{"compound": "C1 N1 V2 W2", "space_group": "I4̄m2", "method": "SevenNet-l3i5 (machine-learned potential)", "lowest zone-centre optic mode frequency (negative when imaginary) [cm⁻¹]": 78.28}